Computed values

We ran LC-ωPBE-D3(BJ)/SMD//B3LYP-D4 on the Ge–O bond-breaking reaction in the etching of SiGe oxide by aqueous HF with H3O⁺, modeled by the Ge(OH)2F-OSiH3 cluster (reactants plus 3 explicit H2O, preformed etchant complex conc. 1 M, associative mechanism) (remark: this method missed its lab check) and found that its maximum Gibbs energy rise from the reactants or any minimum to a later transition state at 25 °C is 43.0 kJ/mol and its lg(k/s⁻¹) per bond from Eyring theory at 25 °C and c(preassociated etchant) = 1 mol/L is 5.3.
We ran ωB97M-V/C-PCM//B3LYP-D4 on aqueous-phase scission of the yttrium–oxygen bond in YCl2(H2O)-OY(OH)2(H2O) (a molecular model for Y2O3) by the OH⁻ ion (microsolvated by 3 additional H2O, c(etchant) = 1 mol/L, bond hydrolysis) (remark: this method missed its lab check; rough, as its top isn't a saddle; the metal has fewer neighbors than in many solids, so may react far more easily than its film; the metal may hold too few waters; ωB97M-V's barriers on metals are below measured ones; forms with a further bridge, which can be much lower, were left out) and found that its maximum Gibbs energy rise from the reactants or any minimum to a later transition state at 25 °C is 79.7 kJ/mol and its base-10 logarithm of the per-bond Eyring rate in s⁻¹ at 25 °C and an etchant concentration of 1 mol L⁻¹ is -1.2.
We ran ωB97M-V/SMD//B3LYP-D4 on Si-Si bond oxidation by H2O2 in water (silicon cluster model Si(OH)3-SiH3) (additional explicit waters: none, etchant: 1 mol/L, oxidation mechanism: stepwise) (remark: this method missed its lab check) and found that its maximum Gibbs energy rise from the reactants or any minimum to a later transition state at 25 °C is 121.7 kJ/mol, its base-10 logarithm of the per-bond Eyring rate in s⁻¹ at 25 °C and an etchant concentration of 1 mol L⁻¹ is -8.5 and its dilute-limit log k at 25 °C (k = second-order Eyring rate constant per bond in M⁻¹ s⁻¹) is -8.5.
We ran r2SCAN-D4/SMD//B3LYP-D4 on H3PO4 attack on GeH2(GeH3)–OH (molecular model of germanium) in water with cleavage of the Ge–O bond (plus 3 explicit H2O, etchant conc. 1 M, proceeding associatively) (remark: this method missed its lab check) and found that its maximum Gibbs energy rise from the reactants or any minimum to a later transition state at 25 °C is 43.9 kJ/mol and its base-10 logarithm of the per-bond Eyring rate in s⁻¹ at 25 °C and an etchant concentration of 1 mol L⁻¹ is 5.1.
When Si–O bond cleavage in Si(OSiH3)3-OH (a cluster model of SiO2) by H2O2 in aqueous solution with the reagent's O–O bond left intact (plus 3 explicit H2O, etchant conc. 1 M, proceeding associatively) is calculated with r2SCAN-D4/SMD//B3LYP-D4 (remark: this method missed its lab check), the maximum Gibbs energy rise from the reactants or any minimum to a later transition state at 25 °C is 74.5 kJ/mol and the base-10 logarithm of the per-bond Eyring rate in s⁻¹ at 25 °C and an etchant concentration of 1 mol L⁻¹ is -0.3.
We ran PBE0-D3(BJ)/SMD//B3LYP-D4 on the aqueous cleavage of the Sn-O bond of Sn(CH3)(OH)2-OSn(OH)2CH3 (a cluster model of a tin-oxo resist) by acetic acid (3 further explicit waters, etchant at 1 mol/L, a path on which the metal first binds the new group) (remark: this method missed its lab check; rough, as its top isn't a saddle; the metal has fewer neighbors than in many solids, so may react far more easily than its film; the metal may hold too few waters; ωB97M-V's barriers on metals are below measured ones; forms with a further bridge, which can be much lower, were left out) and found that its maximum Gibbs energy rise from the reactants or any minimum to a later transition state at 25 °C is 21.9 kJ/mol and its base-10 logarithm of the per-bond Eyring rate in s⁻¹ at 25 °C and an etchant concentration of 1 mol L⁻¹ is 9.0.
When the aqueous cleavage of the Si-N bond of Si(OSiH3)(NH2)2-NHSiH3 (a cluster model of silicon oxynitride) by OH⁻ (3 further explicit waters, etchant at 1 mol/L, an alternative to the lowest path found, associative path) is calculated with ωB97M-V/SMD//B3LYP-D4 (remark: this method missed its lab check; ωB97M-V's Si-N barriers are far below those from measured etch rates), the maximum Gibbs energy rise from the reactants or any minimum to a later transition state at 25 °C is 58.0 kJ/mol.
We ran PBE0-D3(BJ)/SMD//B3LYP-D4 on the aqueous SiF3-CH(SiH3)2 + H2O reaction (Si–C cleavage, cluster model of SiC or SiCO) (3 further explicit waters, in pure water, a second alternative to the lowest path found, associative path) (remark: this method missed its lab check) and found that its maximum Gibbs energy rise from the reactants or any minimum to a later transition state at 25 °C is 157.1 kJ/mol.
When aqueous-phase scission of the silicon–oxygen bond in Si(OH)2F-OSi(OH)3 (a molecular model for SiO2) by the OH⁻ ion (1 further explicit water, etchant at 1 mol/L, associative path) is calculated with ωB97M-V/C-PCM//B3LYP-D4 (remark: this method missed its lab check; with so few waters the separated reactants lie too high, so the etchant seems too reactive), the maximum Gibbs energy rise from the reactants or any minimum to a later transition state at 25 °C is 43.0 kJ/mol and the base-10 logarithm of the per-bond Eyring rate in s⁻¹ at 25 °C and an etchant concentration of 1 mol L⁻¹ is 5.3.
We ran ωB97M-V/SMD//B3LYP-D4 on the aqueous cleavage of the Ge-Si bond of Ge(OH)3-SiH3 (a cluster model of SiGe) by HF (3 further explicit waters, etchant at 1 mol/L, associative path) (remark: this method missed its lab check; ωB97M-V's barriers for Ge and SiGe are far above those from measured etch rates) and found that its maximum Gibbs energy rise from the reactants or any minimum to a later transition state at 25 °C is 170.5 kJ/mol, its base-10 logarithm of the per-bond Eyring rate in s⁻¹ at 25 °C and an etchant concentration of 1 mol L⁻¹ is -17.1 and its dilute-limit log k at 25 °C (k = second-order Eyring rate constant per bond in M⁻¹ s⁻¹) is -17.1.
When Ge–O bond scission in Ge(OH)2F-OGe(OH)3, a molecular model of GeO2, via acidic hydrolysis with H3O⁺ in water (plus 3 explicit H2O, etchant conc. 1 M, proceeding associatively) is calculated with ωB97M-V/C-PCM//B3LYP-D4 (remark: this method missed its lab check; probably too high, as the hydronium must stay beside the bond), the maximum Gibbs energy rise from the reactants or any minimum to a later transition state at 25 °C is 61.0 kJ/mol and the base-10 logarithm of the per-bond Eyring rate in s⁻¹ at 25 °C and an etchant concentration of 1 mol L⁻¹ is 2.1.
When the aqueous cleavage of the Si-C bond of Si(OH)3-CH=CH2 (a cluster model of a low-k film, as made or after a plasma) by acid hydrolysis with H3O⁺ (3 extra explicit H2O, [etchant] = 1 M, direct route, no adduct) is calculated with PBE0-D3(BJ)/SMD//B3LYP-D4 (remark: this method missed its lab check; probably too high, as the hydronium must stay beside the bond), the maximum Gibbs energy rise from the reactants or any minimum to a later transition state at 25 °C is 127.1 kJ/mol and the base-10 logarithm of the per-bond Eyring rate in s⁻¹ at 25 °C and an etchant concentration of 1 mol L⁻¹ is -9.5.
We ran LC-ωPBE-D3(BJ)/SMD//B3LYP-D4 on Si-O bond cleavage in SiF3-OB(OH)2 (a borosilicate glass cluster model) by F⁻ in aqueous solution (plus 3 explicit H2O, etchant conc. 1 M, proceeding associatively) (remark: this method missed its lab check) and found that its maximum Gibbs energy rise from the reactants or any minimum to a later transition state at 25 °C is 31.3 kJ/mol and its base-10 logarithm of the per-bond Eyring rate in s⁻¹ at 25 °C and an etchant concentration of 1 mol L⁻¹ is 7.3.
When aqueous Si-N acid hydrolysis of Si(OH)2F-NHSiH3 (SiN cluster model) with H3O⁺ (plus 3 explicit H2O, etchant conc. 1 M, proceeding associatively) is calculated with ωB97M-V/SMD//B3LYP-D4 (remark: this method missed its lab check; ωB97M-V's Si-N barriers are far below those from measured etch rates), the maximum Gibbs energy rise from the reactants or any minimum to a later transition state at 25 °C is 46.8 kJ/mol, the base-10 logarithm of the per-bond Eyring rate in s⁻¹ at 25 °C and an etchant concentration of 1 mol L⁻¹ is 4.6 and the dilute-limit log k at 25 °C (k = second-order Eyring rate constant per bond in M⁻¹ s⁻¹) is 4.6.
When the wet-etch step in which H3PO4 in water breaks the Ge-O bond of the GeO2 cluster model GeF3-OGe(OH)3 (3 additional explicit waters, etchant concentration 1 mol/L, associative mechanism, alternative to the lowest-energy path located) is calculated with LC-ωPBE-D3(BJ)/SMD//B3LYP-D4 (remark: this method missed its lab check; rough, as a constrained structure stands in for a saddle), the maximum Gibbs energy rise from the reactants or any minimum to a later transition state at 25 °C is 50.9 kJ/mol.
When aqueous-phase Si–N bond cleavage by H2O, aided by F⁻, in the SiN_x model cluster Si(NHSiH3)2F-NHSiH3 (plus 3 explicit H2O, etchant conc. 1 M, proceeding associatively) is calculated with ωB97M-V/SMD//B3LYP-D4 (remark: this method missed its lab check; ωB97M-V's Si-N barriers are far below those from measured etch rates), the maximum Gibbs energy rise from the reactants or any minimum to a later transition state at 25 °C is 61.4 kJ/mol, the base-10 logarithm of the per-bond Eyring rate in s⁻¹ at 25 °C and an etchant concentration of 1 mol L⁻¹ is 2.0 and the dilute-limit log k at 25 °C (k = second-order Eyring rate constant per bond in M⁻¹ s⁻¹) is 2.0.
We ran ωB97M-V/SMD//B3LYP-D4 on the breaking of the Si–N bond by two molecules of aqueous HF in a Si(NH2)2(OH)-NHSiH3 cluster representing silicon nitride (reactants plus 3 explicit H2O, preformed etchant complex conc. 1 M, associative mechanism) (remark: this method missed its lab check; probably overstates the barrier, as another protonated group would leave first; ωB97M-V's Si-N barriers are far below those from measured etch rates) and found that its maximum Gibbs energy rise from the reactants or any minimum to a later transition state at 25 °C is 50.9 kJ/mol and its lg(k/s⁻¹) per bond from Eyring theory at 25 °C and c(preassociated etchant) = 1 mol/L is 3.9.
We ran LC-ωPBE-D3(BJ)/SMD//B3LYP-D4 on Si–O bond scission in SiF3-OSiF3, a molecular model of SiO2, via acidic hydrolysis with H3O⁺ in water (3 additional explicit waters, etchant concentration 1 mol/L, associative mechanism, alternative to the lowest-energy path located) (remark: this method missed its lab check; the vibrations don't confirm a saddle; probably too high, as the hydronium must stay beside the bond) and found that its maximum Gibbs energy rise from the reactants or any minimum to a later transition state at 25 °C is 66.9 kJ/mol.
We ran ωB97M-V/SMD//B3LYP-D4 on hydrolysis of SiF3–OSi(OH)2F (a cluster mimicking SiO2) at the Si–O bond promoted by H3PO4(aq) (plus 3 explicit H2O, etchant conc. 1 M, proceeding associatively) (remark: this method missed its lab check; rough, as its top isn't a saddle) and found that its maximum Gibbs energy rise from the reactants or any minimum to a later transition state at 25 °C is 38.6 kJ/mol, its base-10 logarithm of the per-bond Eyring rate in s⁻¹ at 25 °C and an etchant concentration of 1 mol L⁻¹ is 6.0 and its dilute-limit log k at 25 °C (k = second-order Eyring rate constant per bond in M⁻¹ s⁻¹) is 6.0.
We ran PBE0-D3(BJ)/SMD//B3LYP-D4 on the aqueous cleavage of the Ge-O bond of Ge(OH)3-OH by HF (3 further explicit waters, etchant at 1 mol/L, associative path) (remark: this method missed its lab check) and found that its maximum Gibbs energy rise from the reactants or any minimum to a later transition state at 25 °C is 39.1 kJ/mol and its base-10 logarithm of the per-bond Eyring rate in s⁻¹ at 25 °C and an etchant concentration of 1 mol L⁻¹ is 5.9.
When HF/H3PO4-induced Si–O scission in Si(OH)F2-OSiH3 (a cluster mimicking SiO2) in aqueous medium (reactants plus 3 explicit H2O, preformed etchant complex conc. 1 M, associative mechanism) is calculated with PBE0-D3(BJ)/SMD//B3LYP-D4 (remark: this method missed its lab check), the maximum Gibbs energy rise from the reactants or any minimum to a later transition state at 25 °C is 43.7 kJ/mol and the lg(k/s⁻¹) per bond from Eyring theory at 25 °C and c(preassociated etchant) = 1 mol/L is 5.1.
We ran PBE0-D3(BJ)/SMD//B3LYP-D4 on the aqueous cleavage of the Si-N bond of Si(NHSiH3)3-NH2 (a cluster model of silicon nitride) by OH⁻ (3 further explicit waters, etchant at 1 mol/L, associative path) (remark: this method missed its lab check; ωB97M-V's Si-N barriers are far below those from measured etch rates) and found that its maximum Gibbs energy rise from the reactants or any minimum to a later transition state at 25 °C is 57.7 kJ/mol and its base-10 logarithm of the per-bond Eyring rate in s⁻¹ at 25 °C and an etchant concentration of 1 mol L⁻¹ is 2.7.
We ran ωB97M-V/C-PCM//B3LYP-D4 on aqueous Si–N bond cleavage in Si(NHSiH3)3-NH2 (Si3N4 cluster model) by H2O with the assistance of H2SO4 (1 M pre-complexed etchant, +3 explicit H2O, associative route, alternative to the lowest route found) (remark: this method missed its lab check; ωB97M-V's Si-N barriers are far below those from measured etch rates) and found that its maximum Gibbs energy rise from the reactants or any minimum to a later transition state at 25 °C is 60.3 kJ/mol.
When Si-N bond scission by aqueous HCl in Si(OH)3-N(SiH3)2 (a model cluster for Si3N4) (microsolvated by 3 additional H2O, c(preassociated etchant) = 1 mol/L, direct path without an adduct) is calculated with r2SCAN-D4/SMD//B3LYP-D4 (remark: this method missed its lab check; ωB97M-V's Si-N barriers are far below those from measured etch rates), the maximum Gibbs energy rise from the reactants or any minimum to a later transition state at 25 °C is 64.2 kJ/mol and the lg(k/s⁻¹) per bond from Eyring theory at 25 °C and c(preassociated etchant) = 1 mol/L is 1.5.